When an F atom (bonded to S, and to Zr of the surface) of intact adsorbed SF6 on bare monoclinic ZrO2(-111) (coverage 0.75 per nm²) is calculated with r2SCAN+rVV10, the d_F-S is 1.60 angstrom, the adsorbate–surface F–Zr bond length is 2.68 angstrom and the height above the topmost non-hydrogen atom of the adsorbate-free surface is 1.4 angstrom.